First-principles data

When the gas-phase dissociation Al(acac)3⁻ → Al(acac)2⁻ + acac (acac: acetylacetonato) is calculated with ωB97M-V//ωB97X-D3(BJ) (remark: not checked against measurements; a ground state's spin is unsure; spin-contaminated), the dissociation energy at 0 K is 3.49 eV.
When I⁻ formation from gas-phase CCl₂I⁻ by neutral loss of CCl₂ is calculated with ωB97M-V//ωB97X-D3(BJ) (remark: not checked against measurements), the dissociation energy at 0 K is 0.73 eV.
When the gas-phase dissociation Ir(OAc)3⁻ → Ir(OAc)2⁻ + OAc is calculated with ωB97M-V//ωB97X-D3(BJ) (remark: not checked against measurements), the dissociation energy at 0 K is 3.64 eV.
When bond cleavage in isolated ScS⁻ to give Sc + S⁻ is calculated with ωB97M-V//ωB97X-D3(BJ) (remark: not checked against measurements), the dissociation energy at 0 K is 4.10 eV.
We ran ωB97M-V//ωB97X-D3(BJ) on HfCl₂⁻(g) → HfCl⁻(g) + Cl(g) (remark: not checked against measurements) and found that its dissociation energy at 0 K is 6.19 eV.
When the gas-phase dissociation Mo(NtBu)2(NMe2)⁻ → Mo(NtBu)2⁻ + NMe2 is calculated with ωB97M-V//ωB97X-D3(BJ) (remark: not checked against measurements), the dissociation energy at 0 K is 3.45 eV.
When the gas-phase dissociation GeMe3I⁻ (in loosely held pieces) → GeMe3 + I⁻ is calculated with ωB97M-V//ωB97X-D3(BJ) (remark: not checked against measurements), the dissociation energy at 0 K is 0.38 eV.
When the gas-phase dissociation NiF(dmap)⁻ → NiF + dmap⁻ (dmap: 1-dimethylamino-2-propoxo) is calculated with ωB97M-V//ωB97X-D3(BJ) (remark: not checked against measurements), the dissociation energy at 0 K is 3.55 eV.
We ran ωB97M-V//ωB97X-D3(BJ) on the gas-phase dissociation Mo(SiMe3)F5⁺ (rearranged) → Mo(SiMe3)F4⁺ (rearranged) + F (remark: not checked against measurements) and found that its dissociation energy at 0 K is 4.09 eV.
When the gas-phase dissociation ZnEt(SiMe3)⁻ → Zn(SiMe3)⁻ + C2H5 is calculated with ωB97M-V//ωB97X-D3(BJ) (remark: not checked against measurements; the ion is at best metastable), the dissociation energy at 0 K is 1.62 eV.
When the gas-phase dissociation RuMeCl⁻ → RuMe + Cl⁻ is calculated with ωB97M-V//ωB97X-D3(BJ) (remark: not checked against measurements), the dissociation energy at 0 K is 2.27 eV.
When the gas-phase dissociation HfCl3(OCH2CF3)⁺ (rearranged) → HfCl2(OCH2CF3)⁺ (rearranged) + Cl is calculated with ωB97M-V//ωB97X-D3(BJ) (remark: not checked against measurements), the dissociation energy at 0 K is 1.25 eV.
When the reaction BeI₂⁺(g) → BeI⁺(g) + I(g) is calculated with ωB97M-V//ωB97X-D3(BJ) (remark: not checked against measurements), the dissociation energy at 0 K is 2.31 eV.
When the gas-phase dissociation Si2H5(NiPr2)⁺ → SiH3SiH2NCH(CH3)2⁺ (rearranged) + iPr (parent molecule: (diisopropylamino)disilane) is calculated with ωB97M-V//ωB97X-D3(BJ) (remark: not checked against measurements), the dissociation energy at 0 K is 0.50 eV.
We ran ωB97M-V//ωB97X-D3(BJ) on the reaction CaO⁺(g) → Ca⁺(g) + O(g) (remark: not checked against measurements) and found that its dissociation energy at 0 K is 3.50 eV.
When the gas-phase dissociation SiF2(OH)2⁺ → SiF2(OH) + OH⁺ is calculated with ωB97M-V//ωB97X-D3(BJ) (remark: not checked against measurements), the dissociation energy at 0 K is 6.96 eV.
When the gas-phase dissociation GaH(OtBu)⁺ → Ga(OtBu)⁺ + H is calculated with ωB97M-V//ωB97X-D3(BJ) (remark: not checked against measurements), the dissociation energy at 0 K is 3.10 eV.
When the reaction MoF₂Cl₄⁺(g) → MoFCl₄⁺(g) + F(g) is calculated with ωB97M-V//ωB97X-D3(BJ) (remark: not checked against measurements), the dissociation energy at 0 K is 1.93 eV.
When the reaction CF₃CH₂CHF₂⁺(g) → CF₃CH₂CHF⁺(g) + F(g) (parent molecule: 1,1,1,3,3-pentafluoropropane) is calculated with ωB97M-V//ωB97X-D3(BJ) (remark: not checked against measurements; the ion is at best metastable), the dissociation energy at 0 K is 1.52 eV.
When the dissociation of YH⁺ in vacuum into a neutral yttrium atom and a singly charged hydrogen cation is calculated with ωB97M-V//ωB97X-D3(BJ) (remark: not checked against measurements; an atom's spin-orbit lowering may be too small), the dissociation energy at 0 K is 9.90 eV.
We ran ωB97M-V//ωB97X-D3(BJ) on the gas-phase dissociation ZrCl3(NSi2H6)⁻ → ZrCl2(NSi2H6)⁻ (rearranged) + Cl (remark: not checked against measurements) and found that its dissociation energy at 0 K is 5.07 eV.
We ran ωB97M-V//ωB97X-D3(BJ) on gas-phase P⁻ formation from P(SH)⁻ by SH elimination (remark: not checked against measurements) and found that its dissociation energy at 0 K is 3.35 eV.
We ran ωB97M-V//ωB97X-D3(BJ) on the gas-phase dissociation Ti(NH2)2(NMe2)⁺ → Ti(NH2)2⁺ + NMe2 (remark: not checked against measurements; unsure, as CCSD(T) disagrees) and found that its dissociation energy at 0 K is 3.69 eV.
When cleavage of free SBr₂⁺ into SBr and Br with the charge retained on the Br fragment is calculated with ωB97M-V//ωB97X-D3(BJ) (remark: not checked against measurements), the dissociation energy at 0 K is 4.56 eV.
When gas-phase elimination of the NH₂⁻ anion from GeF(NH₂)⁻ to leave GeF is calculated with ωB97M-V//ωB97X-D3(BJ) (remark: not checked against measurements), the dissociation energy at 0 K is 3.29 eV.
When the gas-phase dissociation Ga(NHMe)3⁻ → Ga(NHMe)2 + NHMe⁻ is calculated with ωB97M-V//ωB97X-D3(BJ) (remark: not checked against measurements; the ion is at best metastable), the dissociation energy at 0 K is 2.86 eV.
When the gas-phase dissociation Si(O)MeF⁺ → SiMeF⁺ + O is calculated with ωB97M-V//ωB97X-D3(BJ) (remark: not checked against measurements), the dissociation energy at 0 K is 4.51 eV.
We ran ωB97M-V//ωB97X-D3(BJ) on the gas-phase dissociation Mo(acac)2⁺ → Mo(acac)⁺ + acac (acac: acetylacetonato) (remark: not checked against measurements) and found that its dissociation energy at 0 K is 4.86 eV.
We ran ωB97M-V//ωB97X-D3(BJ) on the gas-phase dissociation Cu(OAc)⁺ → Cu + OAc⁺ (rearranged) (remark: not checked against measurements; the double hybrid and the other functionals disagree) and found that its dissociation energy at 0 K is 2.67 eV.
When the gas-phase dissociation Si(NH2)(NMe2)3⁺ → Si(NH2)(NMe2)2⁺ + NMe2 is calculated with ωB97M-V//ωB97X-D3(BJ) (remark: not checked against measurements), the dissociation energy at 0 K is 1.96 eV.
When the gas-phase dissociation CF2Br⁺ → CF2 + Br⁺ is calculated with ωB97M-V//ωB97X-D3(BJ) (remark: not checked against measurements), the dissociation energy at 0 K is 4.71 eV.
When cleavage of free IrO₂(OH)⁺ into IrO(OH) and O with the charge retained on the O fragment is calculated with ωB97M-V//ωB97X-D3(BJ) (remark: not checked against measurements; the double hybrid and the other functionals disagree), the dissociation energy at 0 K is 7.72 eV.